Computed values

HSE06 predicts that an In atom (bonded to 5 O at 2.01 to 2.19 Å; 2.0 Å from the defect's centre; 1.9 Å into the amorphous InGaZn4O7 from the interface) at an O vacancy with added 2 H (charge +4; 1.0 Å into the amorphous InGaZn4O7 from the interface) in a stack of amorphous HfO2 film on amorphous InGaZn4O7 (remark: one small model of the interface; includes a wider rearrangement of the stack; the passivant doesn't stay bonded at the defect) has a ground-state In partial charge from intrinsic atomic orbitals of 1.07 e.